{"formula": "ScTiSbO₆", "sg": "P4₂nm", "xc": "HSE", "magnetic moment [Bohr magnetons per atom]": 0.00}
{"formula": "MnVO₃", "sg": "Cc", "xc": "r²SCAN", "magnetic moment [Bohr magnetons per atom]": 0.00}
{"formula": "CuMoO4", "sg": "C2/m", "xc": "r2SCAN+U", "magnetic moment [Bohr magnetons per atom]": 0.00}
{"formula": "Li₂Cd₃GeTe₄S₂", "sg": "P1", "xc": "r²SCAN", "magnetic moment [Bohr magnetons per atom]": 0.00}
{"formula": "RbNbSe₃", "sg": "P2₁2₁2₁", "xc": "r2SCAN+rVV10", "magnetic moment [Bohr magnetons per atom]": 0.00}
{"formula": "GaAl₃P₂S₃", "sg": "P2₁", "xc": "r2SCANh", "magnetic moment [Bohr magnetons per atom]": 0.00}
{"formula": "RbBiMo₂O₈", "sg": "P2₁/c", "xc": "r²SCAN", "magnetic moment [Bohr magnetons per atom]": 0.00}
{"formula": "double perovskite Ba₂YNbO₆", "xc": "r2SCANh", "magnetic moment [Bohr magnetons per atom]": 0.00}
{"formula": "Ni3SeS2", "sg": "Imm2", "xc": "r²SCAN", "magnetic moment [Bohr magnetons per atom]": 0.13}
{"formula": "Hg₁₁ZnS₁₂", "sg": "P1", "xc": "r²SCAN", "magnetic moment [Bohr magnetons per atom]": 0.00}
{"formula": "RbErMgBr₆", "sg": "P312", "xc": "r2SCAN+rVV10", "remark": "4f moments left out", "magnetic moment [Bohr magnetons per atom]": 0.00}
{"formula": "Al₉Sb₅Te₆", "sg": "Pmm2", "xc": "r2SCAN+rVV10", "magnetic moment [Bohr magnetons per atom]": 0.00}
{"formula": "CoMoTeO6", "sg": "P21212", "xc": "r2SCAN+U+rVV10", "magnetic moment [Bohr magnetons per atom]": 0.00}
{"formula": "pyrochlore Y2Ge2O7", "sg": "Fd-3m", "xc": "HSE", "magnetic moment [Bohr magnetons per atom]": 0.00}
{"formula": "Hf₂Ti₄Os₅Hg", "sg": "P4/mmm", "xc": "GGA-PBEsol", "magnetic moment [Bohr magnetons per atom]": 0.00}
{"formula": "AgPb₂Zn₂GaW₂O₁₂", "sg": "I4₁/acd", "xc": "r2SCAN+U", "magnetic moment [Bohr magnetons per atom]": 0.00}